First-principles data

B$_2$NP (P-4m2) was studied in PW91, where its harmonic mean of the directional hole effective masses equals 0.285 m₀.